Computed values

| Compound | Space group | Functional | Remark | Result |
|---|---|---|---|---|
| Hf$_{2}$B | #160 | WC | - | density of states within about 0.2 eV of the Fermi energy 0.587 states/eV per atom |
| SnTiS$_{2}$Te$_{2}$ | #5 | r2SCAN | - | m$_{e}$* 1.04 mₑ |
| Sb2SnSe5 | P1 | optB88-vdW | doubtful: it includes the strain energy of another functional's geometry | ΔE$_{f}$ -0.2 eV per atom |
| ZnCaGe$_{2}$ | #166 | r²SCAN+D3(BJ)+SOC | - | density of states within about 0.2 eV of the Fermi energy 0.465 states/eV per atom |